DFT results

Compound & Case & Theory & Remark & Result \\
\hline
free-standing (101) slab of tetragonal (P42/nmc) HfO$_{2}$ with 6 cation layers & indexed on a 3.6 × 3.6 × 5.2 Å cell, with 2 H2O taken up on each face, doped with 1 Al for Hf and 1 interstitial H per 45 Å² cell, dopants in the middle layers & r²SCAN+rVV10 & not checked against measurements; the doped film is only metastable; sensitive to the arrangement of H & dopant-induced mean bond-vector change of cation layer 1 (layers counted from the face with the higher vacuum level prior to doping) 0.09 Å; dopant-induced mean bond-vector change of cation layer 2 (layers counted from the face with the higher vacuum level prior to doping) 0.22 Å; dopant-induced mean bond-vector change of cation layer 3 (layers counted from the face with the higher vacuum level prior to doping) 0.44 Å; dopant-induced mean bond-vector change of cation layer 4 (layers counted from the face with the higher vacuum level prior to doping) 0.27 Å; dopant-induced mean bond-vector change of cation layer 5 (layers counted from the face with the higher vacuum level prior to doping) 0.14 Å; dopant-induced mean bond-vector change of cation layer 6 (layers counted from the face with the higher vacuum level prior to doping) 0.07 Å \\
a free-standing (110) film of 6 cation layers cut from rutile (P42/mnm) TiO2 & 2×1 cell, bare, doped with 1 Hf for Ti per 38 Å² cell, dopants in the middle layers & r²SCAN+rVV10 & not checked against measurements & mean change on doping in the bond vectors of cation layer 1, counted from the surface, mean of both faces 0.01 Å; mean change on doping in the bond vectors of cation layer 2, counted from the surface, mean of both faces 0.01 Å; mean change on doping in the bond vectors of cation layer 3, counted from the surface, mean of both faces 0.05 Å \\